DFT results

## saddle-point configuration for an inward O hop at the (Ni,Si)-terminated NiSi(111) surface, axes b < a < c, 1.3 O atoms/nm², between its most stable site on the surface and that up to 2.15 Å deep
rev-vdW-DF2 results
remark: rough, as the saddle is mainly a motion of other atoms; the saddle leads to a state with a displaced host atom
vibrational wavenumber of O in the frozen host (lower of two modes normal to the path): 411 1/cm
higher of the two O vibrational frequencies perpendicular to the path (host atoms fixed): 593 1/cm

## saddle point for O migration into the Al-terminated (100) surface of RuAl, 1.4 O/nm², most stable subsurface site at depth ≤ 2.15 Å ↔ most stable site at depth 2.15–4.3 Å
rev-vdW-DF2 results
vibrational wavenumber of O in the frozen host (lower of two modes normal to the path): 617 1/cm
higher of the two O vibrational frequencies perpendicular to the path (host atoms fixed): 666 1/cm

## an extra O atom in amorphous Ta2N, in one cell, at the most stable site, with nearby atoms Ta 2.07, Ta 2.11, Ta 2.12, Ta 2.14 Å away
r²SCAN results
remark: a learned potential made the glass
oxygen vibrational wavenumber in the fixed host (lowest of three modes): 416 1/cm
frequency of the second-lowest of the three oxygen vibrational modes with the host held fixed: 459 1/cm
wavenumber of the highest of three localised oxygen modes in a rigid host: 590 1/cm

## oxygen atom adsorbed on the Al termination of Al3Ti(110), oxygen coverage of 1.4 nm⁻², most stable position
rev-vdW-DF2 results
ν_min(O) (lowest of 3 modes, fixed host): 276 1/cm
vibrational wavenumber of O in the frozen host (intermediate mode of three): 422 1/cm
wavenumber ν̃ of the highest of three localised oxygen vibrations in a static lattice: 581 1/cm

## the transition state for diffusion of O into the ferromagnetic Co(0001) surface, 2.1 O atoms/nm², between its most stable site on the surface and that up to 2.15 Å deep
rev-vdW-DF2 results
vibrational wavenumber of O in the frozen host (lower of two modes normal to the path): 588 1/cm
higher of the two O vibrational frequencies perpendicular to the path (host atoms fixed): 590 1/cm

## saddle point for O migration into the Al-terminated (110) surface of Al3Ta, between the most favorable on-surface site and the most favorable site in the first 2.15 Å below the surface, 1.4 O atoms/nm²
rev-vdW-DF2 results
vibrational wavenumber of O in the frozen host (lower of two modes normal to the path): 377 1/cm
higher of the two O vibrational frequencies perpendicular to the path (host atoms fixed): 463 1/cm

## TS for inward diffusion of O at Ru(0001), 5.2 O/nm² (3/cell), weakest-bound adatom, surface ↔ subsurface (≤ 2.15 Å deep), most stable site of each, rest on the surface
rev-vdW-DF2 results
vibrational wavenumber of O in the frozen host (lower of two modes normal to the path): 443 1/cm
higher of the two O vibrational frequencies perpendicular to the path (host atoms fixed): 607 1/cm

## single O atom inserted into amorphous WN, most stable position in a single cell, tungsten neighbors at 2.08, 2.10, 2.12 and 2.18 Å
r²SCAN results
remark: a learned potential made the glass
oxygen vibrational wavenumber in the fixed host (lowest of three modes): 402 1/cm
frequency of the second-lowest of the three oxygen vibrational modes with the host held fixed: 521 1/cm
wavenumber of the highest of three localised oxygen modes in a rigid host: 623 1/cm